[r2SCAN with HSE06 band edges] ilmenite-type CaO3Sn, Cr on the Sn site (CrSn): emission width at 300 K (electron capture at charge +1) = 0.71 eV
[r2SCAN with HSE06 band edges] ordered Hf0.875Zr0.125O2 (P1), Zr interstitial (Zr_i) (remark: further charges may be stable): unpaired electrons (charge +4) = 0.00, unpaired electrons (charge +3) = 1, unpaired electrons (charge +1) = 1, unpaired electrons (charge 0) = 0.00
[r2SCAN+rVV10] ordered Ga0.75Al0.25Sb (P-43m), neutral Ga monovacancy (VGa), Ga-rich limit: unrelaxed formation energy = 2.88 eV
[HSE06] zinc blende GaSb (F-43m), H-vacancy pair (H_i–V_Sb) (remark: v_Sb–H_i can rearrange into a lower defect): transition level above valence band (+2/0) = 0.24 eV, transition level below conduction band (+2/0) = 0.52 eV
[r2SCAN with HSE06 band edges] GeMgN2 (I-42d), Ge monovacancy (VGe): transition level above valence band (+1/0) = 2.24 eV, transition level below conduction band (+1/0) = 1.72 eV, transition level above valence band (0/-1) = 2.61 eV, transition level below conduction band (0/-1) = 1.35 eV, transition level above valence band (-3/-4) = 3.85 eV, transition level below conduction band (-3/-4) = 0.11 eV
[r²SCAN] ScPd (Pm-3m), (100) surface, ending in Sc over Pd: work function = 3.60 eV
[r2SCAN with HSE06 band edges] AgO4VZn (I-4), antisite Zn on the vanadium sublattice (Zn_V), reservoirs: phases into which the host would decompose (remark: further charges may be stable): formation energy with Fermi level at valence band top (charge 0) = 3.79 eV, formation energy with Fermi level at valence band top (charge -1) = 5.45 eV, formation energy with Fermi level at valence band top (charge -2) = 7.74 eV, formation energy with Fermi level at valence band top (charge -3) = 10.94 eV
[r2SCAN with HSE06 band edges] CaMgGe2O6 (C2/c), Li on Mg's site, in the growth that favours it most: formation energy with Fermi level at valence band top (charge +3) = 0.36 eV, formation energy with Fermi level at valence band top (charge 0) = 2.03 eV, formation energy with Fermi level at valence band top (charge -1) = 3.55 eV